DFT results

formula	space group	system	theory	remark	result
ordered In₀.₁₂₅Al₀.₈₇₅N	Cm	Cᵢ, an ordered alloy	DD-RSH-CAM	-	distance from the C atom to its nearest neighbour, N (charge +4) 1.36 Å; distance from the C atom to its nearest neighbour, N (charge +2) 1.16 Å; distance from the C atom to its nearest neighbour, N (charge +1) 1.23 Å; distance from the C atom to its nearest neighbour, N (charge 0) 1.31 Å; distance from the C atom to its nearest neighbour, N (charge -1) 1.39 Å; distance from the C atom to its nearest neighbour, N (charge -2) 1.54 Å
Al7BN8	Cm	interstitial C, an ordered alloy	r2SCAN meta-GGA	-	distance from the C atom to its nearest neighbour, N (charge +4) 1.36 Å; distance from the C atom to its nearest neighbour, N (charge +2) 1.19 Å; distance from the C atom to its nearest neighbour, N (charge 0) 1.36 Å; distance from the C atom to its nearest neighbour, N (charge -1) 1.46 Å; distance from the C atom to its nearest neighbour, B (charge -2) 1.45 Å
GaAl7N8	Cm	interstitial C, an ordered alloy	r2SCAN meta-GGA	-	distance from the C atom to its nearest neighbour, N (charge +4) 1.38 Å; distance from the C atom to its nearest neighbour, N (charge +2) 1.19 Å; distance from the C atom to its nearest neighbour, N (charge +1) 1.24 Å; distance from the C atom to its nearest neighbour, N (charge -1) 1.40 Å; distance from the C atom to its nearest neighbour, N (charge -2) 1.50 Å
BN	F-43m	Cᵢ	HSE06 hybrid DFT	-	distance from the C atom to its nearest neighbour, N (charge +2) 1.34 Å; distance from the C atom to its nearest neighbour, N (charge +1) 1.22 Å; distance from the C atom to its nearest neighbour, N (charge 0) 1.25 Å; distance from the C atom to its nearest neighbour, N (charge -1) 1.30 Å; distance from the C atom to its nearest neighbour, N (charge -2) 1.33 Å
YAl3N4	Cm	C on N's site, an ordered alloy, on the 2a site with 2 Al + 2 Y neighbours at a mean 1.99 Å	DD-RSH-CAM	this charge state isn't settled	distance from the C atom to its nearest neighbour, N (charge +5) 1.17 Å; displacement of the C atom from the lattice site (charge +5) 2.23 Å; distance from the C atom to its nearest neighbour, N (charge +4) 1.17 Å; displacement of the C atom from the lattice site (charge +4) 2.41 Å; distance from the C atom to its nearest neighbour, N (charge +3) 1.17 Å; displacement of the C atom from the lattice site (charge +3) 2.43 Å
ScAl7N8	Cm	C on Al's site, an ordered alloy, on the 2a site with 4 N neighbours at a mean 1.91 Å	r2SCAN meta-GGA	-	distance from the C atom to its nearest neighbour, N (charge +1) 1.39 Å; displacement of the C atom from the lattice site (charge +1) 0.64 Å; distance from the C atom to its nearest neighbour, N (charge -2) 1.43 Å; displacement of the C atom from the lattice site (charge -2) 1.16 Å
2H-AlN	-	Cᵢ	HSE06 hybrid DFT	-	distance from the C atom to its nearest neighbour, N (charge +4) 1.35 Å; distance from the C atom to its nearest neighbour, N (charge +2) 1.17 Å; distance from the C atom to its nearest neighbour, N (charge +1) 1.23 Å; distance from the C atom to its nearest neighbour, N (charge 0) 1.32 Å; distance from the C atom to its nearest neighbour, N (charge -1) 1.41 Å; distance from the C atom to its nearest neighbour, N (charge -2) 1.53 Å
wurtzite GaN	P6₃mc	Cᵢ	r2SCAN meta-GGA	this charge state isn't settled	distance from the C atom to its nearest neighbour, N (charge 0) 1.31 Å
α-Si₃N₄	P31c	C_N, on the 2a site with 3 Si neighbours at a mean 1.73 Å	r2SCAN meta-GGA	-	distance from the C atom to its nearest neighbour, N (charge +1) 1.65 Å; displacement of the C atom from the lattice site (charge +1) 0.59 Å